Simulation summary

Calculations on gaseous [Bi(OtBu)3]2 with PBE0-D3(BJ) yield a minimum Bi-O distance from the central atom to a ligand of 2.053 Å, a maximum Bi-O distance between the central atom and its ligands of 2.776 Å, a q(Bi) of the central atom, IAO of 1.46 e, a central-atom Bi charge from Bader charge analysis of 1.87 e and a separation of the two central atoms of 3.883 Å.
With ωB97X-D3(BJ), we obtain for gaseous Bi(OMe)3⁺ (doublet, cation of: trimethoxobismuth) a shortest Bi–O bond length (central atom to ligand) of 1.980 Å, a longest Bi(center)–O(ligand) distance of 2.375 Å, a narrowest O–Bi–O angle of 87 ° and a largest O–Bi–O bond angle of 95 °.
Calculations on gaseous Bi(OH)2⁺ (singlet, cation of: dihydroxobismuth) with ωB97X-D3(BJ) yield a shortest Bi–O bond length (central atom to ligand) of 1.964 Å, a longest Bi(center)–O(ligand) distance of 1.981 Å and a ∠O–Bi–O of 93 °.